DFT results

[r²SCAN] monoclinic YMg3Ni (No. 11): Y 4d contribution to N(EF) in states per eV per Y atom = 0.70, Ni 3d contribution to N(EF) in states per eV per Ni atom = 0.28
[r²SCAN] tetragonal Sc2MnPdC (No. 123): Sc 3d contribution to N(EF) in states per eV per Sc atom = 0.49, Mn 3d contribution to N(EF) in states per eV per Mn atom = 0.33, Pd 4d contribution to N(EF) in states per eV per Pd atom = 0.15, C 2p contribution to N(EF) in states per eV per C atom = 0.067
[r²SCAN] rhombohedral MnScCr2Se6 (No. 146): Mn 3d contribution to N(EF) in states per eV per Mn atom = 0.57, Sc 3d contribution to N(EF) in states per eV per Sc atom = 0.18, Cr 3d contribution to N(EF) in states per eV per Cr atom = 0.29, Se 4p contribution to N(EF) in states per eV per Se atom = 0.36
[r²SCAN] orthorhombic WCrB2 (No. 38): W 5d contribution to N(EF) in states per eV per W atom = 0.64, Cr 3d contribution to N(EF) in states per eV per Cr atom = 1.22, B 2p contribution to N(EF) in states per eV per B atom = 0.090
[r²SCAN] BaSrCu2P2 (P-3m1): Ba 5d contribution to N(EF) in states per eV per Ba atom = 0.32, Sr 4d contribution to N(EF) in states per eV per Sr atom = 0.080, Cu 3d contribution to N(EF) in states per eV per Cu atom = 0.039, P 3p contribution to N(EF) in states per eV per P atom = 0.082
[r²SCAN] hexagonal Y3PdGa5 (No. 189): Y 4d contribution to N(EF) in states per eV per Y atom = 0.48, Pd 4d contribution to N(EF) in states per eV per Pd atom = 0.084, Ga 4s contribution to N(EF) in states per eV per Ga atom = 0.013, Ga 4p contribution to N(EF) in states per eV per Ga atom = 0.13
[r²SCAN] orthorhombic Pt6Cu5Ga (No. 71): Pt 5d contribution to N(EF) in states per eV per Pt atom = 0.40, Cu 3d contribution to N(EF) in states per eV per Cu atom = 0.23, Ga 4s contribution to N(EF) in states per eV per Ga atom = 0.077, Ga 4p contribution to N(EF) in states per eV per Ga atom = 0.20
[r²SCAN] Mg2RhAl4Ge2 (I4/mmm): Rh 4d contribution to N(EF) in states per eV per Rh atom = 0.064, Al 3p contribution to N(EF) in states per eV per Al atom = 0.14, Ge 4s contribution to N(EF) in states per eV per Ge atom = 0.016, Ge 4p contribution to N(EF) in states per eV per Ge atom = 0.14
[r²SCAN] TaPd5Al4 (P4/mmm): Ta 5d contribution to N(EF) in states per eV per Ta atom = 1.12, Pd 4d contribution to N(EF) in states per eV per Pd atom = 0.24, Al 3p contribution to N(EF) in states per eV per Al atom = 0.28
[r²SCAN] monoclinic Y2Rh2Sn (No. 15): Y 4d contribution to N(EF) in states per eV per Y atom = 0.73, Rh 4d contribution to N(EF) in states per eV per Rh atom = 0.52, Sn 5s contribution to N(EF) in states per eV per Sn atom = 0.037, Sn 5p contribution to N(EF) in states per eV per Sn atom = 0.53
[r²SCAN] tetragonal Hf2NbNi (No. 123): Hf 5d contribution to N(EF) in states per eV per Hf atom = 0.84, Nb 4d contribution to N(EF) in states per eV per Nb atom = 0.85, Ni 3d contribution to N(EF) in states per eV per Ni atom = 0.41
[r²SCAN] tetragonal Zr6AgAl (No. 139): Zr 4d contribution to N(EF) in states per eV per Zr atom = 1.13, Ag 4d contribution to N(EF) in states per eV per Ag atom = 0.12, Al 3p contribution to N(EF) in states per eV per Al atom = 0.72
[r²SCAN] tetragonal ordered Nb2W2.5Mo0.5 (No. 123): Nb 4d contribution to N(EF) in states per eV per Nb atom = 0.32, W 5d contribution to N(EF) in states per eV per W atom = 0.39, Mo 4d contribution to N(EF) in states per eV per Mo atom = 0.23
[r²SCAN] rhombohedral Sc4Ni3Ga (No. 166): Sc 3d contribution to N(EF) in states per eV per Sc atom = 0.49, Ni 3d contribution to N(EF) in states per eV per Ni atom = 0.44, Ga 4s contribution to N(EF) in states per eV per Ga atom = 0.020, Ga 4p contribution to N(EF) in states per eV per Ga atom = 0.26
[r²SCAN] orthorhombic Sc3RhSi3 (No. 62): Sc 3d contribution to N(EF) in states per eV per Sc atom = 0.62, Rh 4d contribution to N(EF) in states per eV per Rh atom = 0.41, Si 3p contribution to N(EF) in states per eV per Si atom = 0.16
[r²SCAN] orthorhombic Zn5Ga2Al2 (No. 74): Zn 3d contribution to N(EF) in states per eV per Zn atom = 0.012, Ga 4s contribution to N(EF) in states per eV per Ga atom = 0.14, Ga 4p contribution to N(EF) in states per eV per Ga atom = 0.30, Al 3p contribution to N(EF) in states per eV per Al atom = 0.31